Computed values

Crystal; Symmetry; experiment; Functional; Magnetic moment [μB/atom]
Fe6CoNi5; P4/mmm; -; LDA; 1.56
hcp Ni; P63/mmc; Ni (Fm-3m): saturation moment per atom = 0.6 μB (bulk value); rSCAN; 0.73